DFT results

1. Hf(C5H5)(N(CH3)2)3* decomposition to Hf(N(CH3)2)3* and C5H5* on the Hf/N-terminated HfN(100) slab: harmonic transition-state theory on optB88-vdW//rev-vdW-DF2 (remark: the same calculation in rev-vdW-DF2 missed its lab check on barriers; a much lower path may exist; only an estimate, as no saddle converged) log10 of the forward rate constant in s⁻¹ (200 °C) 1.9, log10 of the forward rate constant in s⁻¹ (300 °C) 4.1, log10 of the forward rate constant in s⁻¹ (400 °C) 5.7, log10 of the backward rate constant in s⁻¹ (300 °C, per site at unit coverages) -8.0, log10 of the reaction probability per collision from the gas (300 °C) 0.0
2. amorphous In-Zn oxide (In:Zn = 5:1), O atom (neighbours Zn at 1.99 Å (which has 4 O), In at 2.10 Å (5 O), In at 2.20 Å (5 O), In at 2.38 Å (5 O); 3.97 Å from the defect) at an O vacancy (charge +2; the missing O was bonded to 4 In; nearest metals In at 2.2 Å, In at 2.2 Å, In at 2.4 Å, In at 2.4 Å and In at 3.0 Å): HSE06 on r2SCAN geometries (remark: such values missed their lab check; a learned potential made the glass) quadrupole coupling C_Q of ¹⁷O -1.86 MHz, field-gradient asymmetry η 0.07
3. β-Si3N4(0001) with 6.0 NH2 and 6.0 NH per nm², etch step (*N)2(*NH)SiF + HF(g) + NH3(g) → (*N)(*NH)SiF2 + *NH + NH3(g) (HF breaking the Si-N back bond (to *N), with NH3 as the proton's relay), 1.50 nm² cell: r2SCAN+rVV10 (remark: not checked against measurements; a better way to the gas may need less) desorption energy of the gaseous product 0.22 eV
4. aqueous cleavage of the Si-O bond of Si(OH)3-OAs(OH)2 (a cluster model of arsenic-doped oxide) by HF2⁻ with NH4⁺, 3 further explicit waters, etchant at 1 mol/L, its parts already together, associative path: PBE0-D3(BJ)/SMD//B3LYP-D4 (remark: this method missed its lab check) Gibbs energy of the reactant complex relative to the separated reactants (25 °C) 7.3 kJ/mol, Gibbs energy of the first transition state relative to the separated reactants (Si-F forms, 25 °C) 42.3 kJ/mol, Gibbs energy of the first intermediate relative to the separated reactants (adduct, 25 °C) 23.9 kJ/mol, Gibbs energy of the second transition state relative to the separated reactants (H transfer, 25 °C) 36.7 kJ/mol, Gibbs energy of the second intermediate relative to the separated reactants (adduct, 25 °C) 38.3 kJ/mol, Gibbs energy of the product complex relative to the separated reactants (25 °C) -7.3 kJ/mol
5. clean Mo(110), band of the C-H stretch of CH3 bonded to C (the lower in wavenumber of 2 such; 2 modes per cell) at the reacting site after the step SiH3(NiPr2) → SiH3* + NiPr2*, 1.1 nm² cell: r2SCAN+rVV10 (remark: not checked against measurements; the product may have lower forms) infrared intensity (per cell, field normal to the surface) 5.8 km/mol
6. clean Ge(001)-(2×1), reaction Si3H8(g) → SiH(SiH3)2* + H* (dissociative adsorption; SiH(SiH3)2 goes to the Sn atom and H to the Ge atom) at the two atoms of one dimer (bare Ge and bare Sn), 2.56 nm² cell: r2SCAN+rVV10 (remark: this method missed its lab check on barriers; a lower path may exist; the saddle covers only part of the step) activation barrier (from the adsorbed state) 0.51 eV, transition-state energy (relative to the separated reactants) -0.20 eV
7. F-terminated Si(100)-(2×1) (one F per dimer atom), one impact of a neutral 50 eV Ar atom, incident at 75° from the normal, on a line that passes 1.24 Å from F 1.5 Å above the top and 0.74 Å from F 1.5 Å above the top, slab at 0 K, at the moment of the greatest force on the projectile: r2SCAN+rVV10 on r2SCAN geometries (remark: not checked against measurements; one trajectory, not a mean) potential energy (relative to the slab at rest and the projectile far away) 5.91 eV
8. clean Ru(0001), band of the antisymmetric C-H stretch of CH3 bonded to Pt (6 modes per cell) at the reacting site after the step Pt(MeCp)Me3 → C9H15Pt* + H* (Pt(MeCp)Me3 dissociates at a C-H bond of the ring's methyl), 1.0 nm² cell: r2SCAN+rVV10 (remark: the product may have lower forms) mean length of the stretching bonds 1.092 Å, Cartesian force constant between the bond's two atoms (along the bond) 30.5 eV/Å²
9. 4H-SiC, gallium replacing silicon paired with a silicon vacancy, on the hexagonal site of Si and the hexagonal site of Si, net spin 1 μB at charge 0 and 2 μB at charge -1, in a metastable form at charge -1: DD-r2SCAN (remark: the same atoms are lower as another defect; may be a broken-symmetry spin state; the spin is unsure; the pair isn't bound at some charges; such values missed their lab check) emission width at 0 K (electron capture at charge 0) 0.36 eV, emission width at 0 K (hole capture at charge -1) 0.31 eV
10. In-Zn-O in the amorphous phase (In:Zn at. ratio 1:5), O atom (bonded to 4 Zn; 3.29 Å from the defect) at interstitial H (charge +1; as a hydroxyl; nearest metals Zn at 2.4 Å, Zn at 2.5 Å, Zn at 2.5 Å, Zn at 2.6 Å and Zn at 2.6 Å): LAK on r2SCAN geometries (remark: such values missed their lab check; a learned potential made the glass; includes a lasting rearrangement of the glass) quadrupole coupling C_Q of ¹⁷O -2.25 MHz
11. hexagonal GeO2, hafnium replacing germanium paired with an oxygen vacancy, charge +1, spin 1/2, about C1 symmetry, nucleus: Ge with 3 O at 1.77 to 1.78 Å, with the most spin: r2SCAN on HSE06 geometries (remark: this charge is never the stable one; the isotropic part lacks core polarization) isotropic ⁷³Ge hyperfine coupling a -634 MHz, axial ⁷³Ge hyperfine coupling b (A∥ = a + 2b) -21.4 MHz
12. m-ZrO2, selenium replacing oxygen, on the O site with 4 Zr neighbours at a mean 2.21 Å, net spin 0 μB at charge +4 and 1 μB at charge +3, in a metastable form at charge +3: DD-r2SCAN (remark: it has rearranged away from the named sites; one charge is never the lowest (negative U)) mass-weighted displacement ΔQ between the charge states (+4/+3) 3.97 amu^½ Å, largest displacement of an atom between the charge states (+4/+3) 0.35 Å
13. InGaZnO4 (amorphous), In atom (with a share of the trapped electrons; neighbours O at 2.08, 2.17 and 2.26 Å; nearest metal Ga at 2.64 Å; 1.57 Å from the defect) at an O vacancy with one H 2.2 Å away (charge -1; as H on metal; the missing O was bonded to 1 In, 1 Ga and 1 Zn; the metals nearest to the vacant site are In at 1.6 Å, Ga at 1.7 Å, Zn at 2.5 Å, Zn at 2.7 Å and Ga at 3.7 Å): r2SCAN meta-GGA (remark: a learned potential made the glass; metals trap two of the electrons, and in HSE06 such forms are almost never as stable as charge +1) gain of s electrons in the atom's sphere (relative to the same atom without the defect) 0.14
14. adsorbed Mn monomer on compressively strained Cu(110) (3%, biaxial): transition-state theory on PBEsol with r2SCAN+rVV10's prefactor (remark: not checked against measurements; the prefactor is assumed, and may be tenfold off) rate per path of exchange with a surface atom (25 °C) 6.4e+09 s⁻¹, rate per path of exchange with a surface atom (100 °C) 2e+10 s⁻¹, rate per path of exchange with a surface atom (250 °C) 7.7e+10 s⁻¹
15. solvated intermediate in oxidation of the In-As bond of cluster In(OH)2(H2O)-AsH2 (InAs model) by H2O2 in aqueous solution, 3 further explicit waters, etchant at 1 mol/L, multistep oxidation; at this point: with the bond whole and no new group other than water on the metal after the oxidant has split: ωB97M-V/SMD//B3LYP-D4 In-As Wiberg bond order (bond to the leaving group) 0.45, intrinsic atomic orbital charge on the central In 1.48 e, intrinsic atomic orbital charge on the leaving As 0.74 e
16. one Pb atom on free-standing monolayer GaSe with one Se vacancy in the upper face: HSE06+rVV10 on r2SCAN+rVV10 geometries (remark: the same calculation in r2SCAN+rVV10 missed its lab check; may not be converged) binding energy (at its deepest site, against the free atom, positive if bound) 2.75 eV, energy relative to the free atom (at the transition state for passing through) -0.21 eV, energy relative to an adatom on the pristine sheet (at its deepest site) -1.95 eV, energy relative to an adatom on the pristine sheet (at the transition state for passing through) 0.60 eV
17. cubic Rh (Fm-3m, cubic), crystal surface cut parallel to the (3 3 -1) plane, unreconstructed, vicinal to (110): DFT (PBEsol) (remark: not checked against measurements) work function 4.85 eV
18. amorphous SiBCN with 8 at.% H (Si28B24N54C8H10 model), reaction Si-N + CH3OH → Si-OCH3 + H-N of one molecule with one Si-N bond, lowest found in a search over such bonds: r2SCAN+rVV10 (remark: barely checked against measurements; the glass is a bond-switching model; this glass's gap and easiest reactions may be those of defects; probably about 0.2 eV too low, to judge by coupled cluster on molecules) transition-state energy (relative to the free gas and the empty glass) -0.65 eV
19. perovskite-phase SrHfO3 with 1 magnesium and 1 tungsten co-substituted for hafnium in every 8 formula units, lowest arrangement found, stress-free, space group P-1, pseudocubic axes a ≤ b ≤ c: DFT-LDA (remark: the same calculation in PBEsol on the r2SCAN+rVV10 structure missed its lab check) optical permittivity along a 4.56, optical permittivity along b 4.58, optical permittivity along c 4.54
20. La:ZrO2 in the antipolar Pbca phase, 6.25 cation% La, with compensating V_O on 1.56% of O sites, clamped to the polar phase's (111) plane at 0% biaxial strain, in its own lowest orientation, one quasi-random Zr30La2O63 cell: DFT (PBEsol) (remark: not checked against measurements) shortest edge of the pseudocubic cell 5.054 Å, middle edge of the pseudocubic cell 5.111 Å, longest edge of the pseudocubic cell 5.276 Å
21. amorphous-phase HfOF2, reaction Hf* + F* + HNMe2(g) → Hf(NMe2)* + HF(g) at a top Hf atom (originally bonded to 6 F), 1.39 nm² cell: RPBE//r2SCAN+rVV10 (remark: not checked against measurements; one site of one small amorphous model) reaction energy of the ligand's uptake 1.76 eV
22. hafnium zirconium oxide HfZrO4 (Pc, monoclinic), strontium replacing hafnium paired with strontium replacing hafnium, polar orthorhombic phase, Hf and Zr in alternate (001) planes, charge -1, spin 1/2, about C1 symmetry, nucleus: Zr with 7 O at 2.02 to 2.29 Å, 3.99 Å from the atom with the most spin: PBEsol on HSE06 geometries (remark: this charge is never the stable one; the isotropic part lacks core polarization) axial ⁹¹Zr hyperfine coupling b (A∥ = a + 2b) -6.46 MHz
23. near-interface V_C at Al2O3/4H-SiC(0001), 1.4 Å into the 4H-SiC from interface 1, the Si face, (0001), of 4H-SiC against Al2O3, at a site bonded to 4 Si: HSE06 hybrid DFT (remark: one site in one model; a metastable level; this method missed its lab check; includes rebonding) vertical level above valence band of 4H-SiC (charge -1 to -2) 3.53 eV, relaxation energy after the vertical transition (charge -1 to -2) 0.81 eV, vertical level above valence band of 4H-SiC (charge -2 to -1) 1.98 eV, relaxation energy after the vertical transition (charge -2 to -1) 0.74 eV, mass-weighted displacement ΔQ between the charge states (-1/-2) 2.7 amu^½ Å
24. Q³ α-cristobalite SiO2(101) surface (4.9 SiOH nm⁻²), band of the Sn-O stretch of OH bonded to Hf and Sn (one mode per cell) at the reacting site after the step Sn-O-H* + HfCl4 → Sn-O-HfCl3* + HCl (earlier: SnCl4 binds at O-H and loses Cl as HCl, then H2O replaces the grafted group's Cl with OH, releasing HCl (three times)), 1.6 nm² cell: r2SCAN+rVV10 (remark: such values missed their lab check in r2SCAN+rVV10; the product may have lower forms; less sure, as it couples to atoms that were held) harmonic wavenumber 506 cm-1
25. bare AlN(10-10), ordered monolayer of the phosphonic acid C6H6F9O3P (R-PO(OH)2 → RPO3H* + H*, R = 1H,1H,2H,2H-perfluorohexyl, H* on a surface anion), 2.16 molecules per nm², 1 per cell: optB88-vdW on rev-vdW-DF2 geometries (remark: this kind of calculation missed its lab check; such changes were mostly too negative; protons moved, so the layer isn't quite the equation's product) change in work function on coating (the step in the vacuum level, with no band bending) 1.29 eV
26. CaF2 (Fm-3m), Na on Ca's site, net spin 1 μB at charge 0 and 0 μB at charge -1: HSE06 hybrid DFT (remark: such energies were too low in their lab check) vertical emission energy if radiative (electron capture at charge 0) 4.82 eV, vertical photoionization energy (hole release from charge 0) 4.62 eV
27. transfer of one hydrogen atom from (CH3)2NNH2* to the surface, leaving CH3N(CH2)NH2*, on Ir(111) initially covered with 1.9 Cp rings/nm², 1.61 nm² cell: harmonic transition-state theory on RPBE//rev-vdW-DF2 (remark: the layer has a lower arrangement that the search missed; may be too fast, as any rise to the separated fragments isn't counted) log10 of the forward rate constant in s⁻¹ (200 °C) 4.8, log10 of the forward rate constant in s⁻¹ (300 °C) 6.2, log10 of the forward rate constant in s⁻¹ (400 °C) 7.2
28. uncovered Cu2O(111), band of the Cu-O stretch of O bonded to three Cu and Hf (mixed with the antisymmetric Hf-O stretch of O bonded to three Cu and Hf; the lower in wavenumber of 2 such; one mode per cell) at the reacting site after the step HfCl4 → HfCl3* + Cl*, 1.2 nm² cell: r2SCAN+rVV10 (remark: not checked against measurements; another termination may be more stable; the product may have lower forms) infrared intensity (per cell, field normal to the surface) 0.0 km/mol
29. clean rutile TiO2(110) surface, surface Ti atom (bonded to 5 O, and to C of the adsorbate; 0.9 Å below the adsorbate-free surface's top heavy atom) beside the adsorbed product of the step InMe3 → InMe2* + Me*, coverage 0.87 per nm²: r2SCAN ΔSCF on r2SCAN+rVV10 geometries (remark: its lab check passed, but had no case like this; its calibration, in a metal, may not carry over; the product may have lower forms; less sure, as electrons probably drifted into a level that the hole pulls down; less sure for a transition metal in a compound) core-level Ti 2p3/2 binding energy (from the vacuum level of the adsorbate-free surface, calibrated to one measured line) 463.42 eV
30. a shorted capacitor of tetragonal (P4mm) PbZr0.5Ti0.5O3 (001) between Rh-ended RhAl(001) electrodes, 17 cation planes thick, ending in (Zr,Ti)O2, ordered alloy, CsCl-type RhAl strained to fit the film, abrupt single-domain model, planes counted from the interface that the polarization points away from: r2SCAN+rVV10 (remark: not checked against measurements; the electrode is strained by up to 5.2%) mean cation Bader charge in cation plane 1 2.38 e, mean cation Bader charge in cation plane 2 1.41 e, mean cation Bader charge in cation plane 3 2.46 e, mean cation Bader charge in cation plane 4 1.40 e, mean cation Bader charge in cation plane 5 2.46 e, mean cation Bader charge in cation plane 6 1.40 e
31. orthorhombic nickel silicide NiSi (Pnma, orthorhombic), scandium replacing silicon: PBEsol on r2SCAN geometries (remark: not checked against measurements) solution energy (against bulk Sc and bulk Si) 0.36 eV
32. a-In–Ga–Zn–O with cation ratio In:Ga:Zn = 3:2:1, O atom (bonded to 2 In and 2 Zn; 3.62 Å from the defect) at interstitial H (charge +1; as a hydroxyl; nearest metals In at 2.4 Å, In at 2.6 Å, Ga at 3.0 Å, In at 3.1 Å and In at 3.3 Å): LAK on r2SCAN geometries (remark: such values missed their lab check; a learned potential made the glass; the sign means little, as η is near 1) quadrupole coupling C_Q of ¹⁷O 1.44 MHz